Simulation summary

We ran r²SCAN on Ti2LaBaN5 (space group P4/mmm, no. 123) and found that its density of states within about 0.4 eV of the Fermi energy is 0.487 states/eV per atom. We ran r²SCAN on a (001)-oriented surface of NiNb2Ge2 (space group C2/m, no. 12) (8.2 Å film) and found that its specific surface energy is 1.90 J/m^2. When the (100) surface of Sc5SbSe5 (space group C2/m) (17.3 Å film) is calculated with r²SCAN, the density of states within about 0.2 eV of the Fermi energy is 0.408 states/eV per atom. We ran GGA-PBEsol on In2Mg7 (space group P-31m, no. 162) and found that its density of states within about 0.4 eV of the Fermi energy is 0.400 states/eV per atom. We ran r²SCAN on PdTe5 (space group P2/m, no. 10) and found that its density of states within about 0.2 eV of the Fermi energy is 0.382 states/eV per atom. We ran r²SCAN on the (10-10) surface of Ta2MoN3 (space group P-62m) (13.4 Å film) and found that its E_vac − EF is 4.69 eV. We ran LDA+U on GdRu2B2 (space group Fddd) and found that its density of states within about 0.2 eV of the Fermi energy is 0.394 states/eV per atom, its spin polarization near EF is 0.88 % and its largest on-site spin moment is 6.911 μB. We ran GGA-PBEsol on a (100)-oriented surface of CoGe (space group Pnma, no. 62) (10.7 Å film) and found that its specific surface energy is 2.58 J/m^2. We ran GGA-PBEsol on a (110) surface slab of NbTaTi3 (about 10 Å thick (on the ordered crystal's own axes), with V for the outermost Nb) and found that its net magnetization is 0.09 μB/atom. We ran optPBE-vdW on a (11-20)-oriented surface of AlZr2N (space group R-3m, no. 166) (6.4 Å film) and found that its E_vac − EF is 3.34 eV. When Ta_Hf in Zr2HfS6 (space group R-3, no. 148) (1 in 4) is calculated with r²SCAN+rVV10 (remark: doubtful), the ΔE_sub is 2.24 eV. We ran HSE06 on CuAg9 (space group P2/m, no. 10) and found that its volume is 17.2 Å³/atom. We ran r²SCAN on neutral H_i in MnBi2ZnO6 (space group R3, no. 146) (30-atom cell) and found that its calculated energy separation between the highest filled and lowest empty states is 0.454 eV. When a (010) surface slab of NiPt3W (about 14 Å thick (on the ordered crystal's own axes), with Ir for the outermost Pt) is calculated with LDA, the E_vac − EF is 4.67 eV. We ran GGA-PBEsol on a neutral B vacancy (site 4 of 4) in B6N5P (space group Pmm2) (48-atom cell, from the pure elements) and found that its formation enthalpy is -0.43 eV. When a (101)-oriented surface of GaNi2Ti2 (space group P4/mbm, no. 127) (9.6 Å film) is calculated with SOGGA, the density of states within about 0.2 eV of the Fermi energy is 0.794 states/eV per atom.